Simulation summary

A C atom (in C5H12CuSi; bonded to 2 H, C and Cu) of the adsorbed product of the step O-H* + Cu(hfac)(vtms) → O-Cu(vtms)* + Hhfac (vtms = vinyltrimethylsilane) on hydroxylated (-111) face of monoclinic-phase HfO₂ bearing 2.3 terminal and 2.3 bridging OH groups per square nanometer (θ = 0.76 nm⁻²) was studied in r²SCAN ΔSCF on r²SCAN+rVV10 geometries (remark: not checked against measurements; the product may have lower forms), where its core-level C 1s binding-energy shift (relative to C bonded to 2 H, C and Cu in gaseous Cu(hfac)(vtms)) equals -0.83 eV, its initial-state part of the C 1s shift (relative to C bonded to 2 H, C and Cu in gaseous Cu(hfac)(vtms)) equals 0.02 eV and its final-state (screening) part of the C 1s shift (relative to C bonded to 2 H, C and Cu in gaseous Cu(hfac)(vtms)) equals -0.85 eV.

One impact of a neutral 5 eV Cl atom on amorphous SiO2 with 1.4 free OH per nm² (incident along the normal, on a line that passes 0.34 Å from O 0.6 Å below the top and 1.46 Å from Si 1.2 Å below the top, slab at 0 K, depths below the host's highest atom, negative above it) was studied in r²SCAN molecular dynamics (remark: one trajectory, not a mean; a learned potential made the glass), where its depth of the projectile (at 112.1 fs) equals -0.14 Å, its depth of the projectile (at 152.6 fs) equals -0.07 Å, its depth of the projectile (at 193.1 fs) equals 0.01 Å and its depth of the projectile (at 233.6 fs) equals -0.23 Å.

Within PBEsol (partly with r²SCAN force constants) + T-matrix, the point defect O_Si in diamond cubic Si (off-site O (O_i-vacancy-like), q = -1, total spin moment 1 μB) (remark: not checked against measurements; leaves out scattering by the defect's spin or reorientation; from a small supercell, whose images affect the defect strongly; rough, as an atom is too loosely held to be harmonic; sensitive to a small gap between the defect's levels) is found to have a lowest resonant phonon-scattering frequency (sharp or broad, from the scattering phase shifts) of 2.2 THz.

Within r²SCAN ΔSCF on r²SCAN+rVV10 geometries, a Cu atom (in C5H7CuO2; bonded to 2 O, and to 3 Ir of the surface) of the adsorbed product of the step Cu(acac)2 → Cu(acac)* + acac* on clean (111) surface of iridium (θ = 0.98 nm⁻²) (remark: its lab check passed, but had no case like this; its calibration, in a metal, may not carry over; the product may have lower forms; less sure for a transition metal in a compound) is found to have a core-level Cu 2p3/2 binding energy (from the Fermi level, calibrated to one measured line) of 931.64 eV.